Computed values

According to r2SCAN+rVV10, the etch step (*O)2Si(CH3)2 + HF(g) + NH3(g) → (*O)2SiF(CH3) + CH4(g) + NH3(g) (HF replacing CH3, with NH3 as the proton's relay) on amorphous SiO2 with 4.1 Si-CH3 per nm² (at the Si that starts bonded to O at 1.64, O at 1.65, C at 1.84 and C at 1.85 Å, whose 1.84 Å bond breaks, 1.45 nm² cell) (remark: not checked against measurements; may include the release of crowding strain; one patch of a glass that a learned potential made; one site of one small amorphous model) has a relative energy of the separated products (separated reactants = 0) of -1.99 eV and an E(adsorbed products) − E(separated reactants) of -2.42 eV.